Formula, System, Theory, Remark, Result
bare Ru(0001) surface, "C atom (in C6H13S; bonded to 3 H and C) of reacted HexSH (split into C6H13S (on Ru) and H (on Ru)), surface coverage 0.99 nm⁻²", PBEsol ΔSCF on r2SCAN+rVV10 geometries, "its lab check passed, but had no case like this; other products may be lower", "core-level C 1s binding energy (from the Fermi level, calibrated to one measured line) 284.33 eV"
gaseous isopropoxodimethylgallium (GaMe2(OiPr)), "C atom (bonded to 3 H and Ga; one of 2 alike), free gas-phase molecule", HSE06 ΔSCF on r2SCAN+rVV10 geometries, "its lab check passed, but lacked some of these elements", "core-level C 1s binding energy (from the vacuum level, calibrated to one measured line) 289.85 eV; core-level C 1s binding-energy shift (relative to C bonded to 4 H in gaseous CH4) -0.99 eV"
pristine monoclinic HfO2(-111), "C atom (in C9H17HfN2; bonded to H, 2 C and Hf; one of 5 alike) of the adsorbed product of the step HfCp(NMe2)3 → Hf(C5H5)(NMe2)2* + NMe2*, surface coverage 0.76 nm⁻²", r2SCAN ΔSCF on r2SCAN+rVV10 geometries, "its lab check passed, but had no case like this; the product may have lower forms", "core-level C 1s binding energy (from the vacuum level of the adsorbate-free surface, calibrated to one measured line) 289.97 eV"
(101) surface of α-cristobalite SiO2 with a single-silanol density of 4.9 nm⁻², "C atom (bonded to 3 H and C; one of 6 alike) of intact adsorbed Al(iBu)3, surface coverage 0.61 nm⁻²", r2SCAN ΔSCF on r2SCAN+rVV10 geometries, "its lab check passed, but had no case like this", "core-level C 1s binding energy (from the vacuum level of the adsorbate-free surface, calibrated to one measured line) 289.52 eV"
gaseous (tert-butyl)arsine (AsH2(tBu)), "C atom (bonded to 3 C and As), free gas-phase molecule", PBEsol ΔSCF on r2SCAN+rVV10 geometries, "its lab check passed, but lacked some of these elements", "core-level C 1s binding energy (from the vacuum level, calibrated to one measured line) 290.78 eV; core-level C 1s binding-energy shift (relative to C bonded to 4 H in gaseous CH4) -0.06 eV"
"H/Ge(100)-(2×1) (1 ML, one H per dimer atom)", "C atom (in C9H24HfN3; bonded to 3 H and N; one of 3 alike) of the adsorbed product of the step Ge-H* + Hf(NEtMe)4 → Ge-Hf(NEtMe)3* + HNEtMe, surface coverage 0.78 nm⁻²", HSE06 ΔSCF on r2SCAN+rVV10 geometries, "its lab check passed, but had no case like this; the product may have lower forms", "core-level C 1s binding energy (from the vacuum level of the adsorbate-free surface, calibrated to one measured line) 290.16 eV"
"NH2/NH-terminated a-Si3N4 (4.3 NH2 nm⁻², 4.3 NH nm⁻²)", "C atom (in C9H10O2Ru; bonded to 2 H, C and Ru) of reacted RuCpEt(CO)2 (inserted into a surface Si-N bond), surface coverage 0.86 nm⁻²", PBEsol ΔSCF on r2SCAN+rVV10 geometries, "its lab check passed, but had no case like this; one small patch, and a learned potential made the glass; the surface is metastable, as it has a lower form; other products may be lower", "core-level C 1s binding energy (from the vacuum level of the adsorbate-free surface, calibrated to one measured line) 287.53 eV"
pristine p(2×2)-reconstructed Si(100) with buckled dimers, "C atom (in C5H7O; bonded to 2 C, and to Si of the surface) of reacted acetylacetone (enol) (split into C5H7O (on Si) and OH (on Si)), surface coverage 0.85 nm⁻²", r2SCAN ΔSCF on r2SCAN+rVV10 geometries, "other products may be lower; less sure, as electrons probably drifted into a level that the hole pulls down", "core-level C 1s binding energy (from the vacuum level of the adsorbate-free surface, calibrated to one measured line) 289.13 eV"
bare Mo(110) surface, "C atom (bonded to 3 H and Al; one of 2 alike) of intact adsorbed AlMe2Cl, surface coverage 0.89 nm⁻²", r2SCAN ΔSCF on r2SCAN+rVV10 geometries, "its lab check passed, but had no case like this; at best metastable, as a reacted form is lower", "core-level C 1s binding energy (from the Fermi level, calibrated to one measured line) 283.47 eV"
"gaseous 2,2,6,6-tetramethyl-3,5-heptanedione (enol) (Hthd)", "C atom (bonded to 4 C; C-C 1.51 to 1.54 Å), isolated molecule", RPBE ΔSCF on r2SCAN+rVV10 geometries, -, "core-level C 1s binding energy (from the vacuum level, calibrated to one measured line) 290.91 eV; core-level C 1s binding-energy shift (relative to C bonded to 4 H in gaseous CH4) 0.07 eV"
(100)-oriented Si0.5Ge0.5 in the 2×1 dimer reconstruction with one chemisorbed H at every dimer atom, "C atom (in C5H3F6O2; bonded to 3 F and C; one of 2 alike) of reacted hexafluoroacetylacetone (enol) (turned into C5H3F6O2 (with H from the slab, on Si)), surface coverage 0.82 nm⁻²", PBEsol ΔSCF on r2SCAN+rVV10 geometries, "its lab check passed, but had no case like this; one random arrangement of the alloy; other products may be lower", "core-level C 1s binding energy (from the vacuum level of the adsorbate-free surface, calibrated to one measured line) 296.79 eV"
bare Ir(111), "C atom (in C4MoO4; bonded to O and Mo; one of 3 alike) of reacted Mo(CO)6 (split into C4MoO4 (on Ir) and 2 × CO (on Ir)), coverage 0.98 per nm²", PBEsol ΔSCF on r2SCAN+rVV10 geometries, "its lab check passed, but had no case like this; other products may be lower", "core-level C 1s binding energy (from the Fermi level, calibrated to one measured line) 285.60 eV"
"hydroxylated monoclinic ZrO2(-111), with 4.5 bridging OH per nm²", "C atom (in C5HF6O2; bonded to O and 2 C; one of 2 alike) of reacted hexafluoroacetylacetone (enol) (split into C5HF6O2 (on Zr) and H (on O)), coverage 0.75 per nm²", r2SCAN ΔSCF on r2SCAN+rVV10 geometries, "its lab check passed, but had no case like this; other products may be lower; less sure, as electrons probably drifted into a level that the hole pulls down", "core-level C 1s binding energy (from the vacuum level of the adsorbate-free surface, calibrated to one measured line) 292.72 eV"
hydroxylated α-Al2O3(0001) surface with 15.3 bridging OH groups per nm², "C atom (in a molecule with no bond to the surface; bonded to 2 C and N) of intact adsorbed aniline, surface coverage 0.73 nm⁻²", PBEsol ΔSCF on r2SCAN+rVV10 geometries, -, "core-level C 1s binding energy (from the vacuum level of the adsorbate-free surface, calibrated to one measured line) 290.77 eV"
amorphous InGaZnO4 surface at a coverage of 6.9 OH per nm², "C atom (in CH3Ga; bonded to 3 H and Ga) of the adsorbed product of the step O-H* + O-GaMe2* → (O)2GaMe* + CH4 (earlier: GaMe3 binds at O-H and loses Me as CH4), surface coverage 0.86 nm⁻²", r2SCAN ΔSCF on r2SCAN+rVV10 geometries, "its lab check passed, but had no case like this; one small patch, and a learned potential made the glass; the surface is metastable, as it has a lower form; the product may have lower forms", "core-level C 1s binding energy (from the vacuum level of the adsorbate-free surface, calibrated to one measured line) 289.13 eV"
bare (001) surface of C54-TiSi2, "C atom (bonded to H, C and N) of intact adsorbed pyrrole, surface coverage 0.64 nm⁻²", r2SCAN ΔSCF on r2SCAN+rVV10 geometries, "its lab check passed, but had no case like this; the thin slab distorts; the surface is metastable, as it has a lower form", "core-level C 1s binding energy (from the Fermi level, calibrated to one measured line) 285.21 eV"